compound, symmetry, method, remark, calculated direct gap Eg^dir [eV]
Na2PdS2, "Cmc2_1, orthorhombic", DFT-HSE06, -, 2.59
B2CsNbO6, "Pmn2_1, orthorhombic", r²SCAN+rVV10, -, 3.92
TlSmS2, R-3m, DFT-HSE06, 4f levels left out, 3.04
caesium niobate, "C2/m, monoclinic", DFT-HSE06, -, 4.41